r2SCAN run on InGaZnO₄ with an amorphous structure, Zn atom (bonded to 5 O; to 4 O without the defect; 3.41 Å from the defect) at an O vacancy (charge +2; the missing O was bonded to 2 In and 2 Zn; nearest metals Zn at 2.2 Å, In at 2.3 Å, In at 2.4 Å, Zn at 2.5 Å and Zn at 3.4 Å) (remark: such values missed their lab check; a learned potential made the glass) finished: nuclear quadrupole coupling constant C_Q of ⁶⁷Zn = -24.6 MHz, EFG tensor asymmetry = 0.86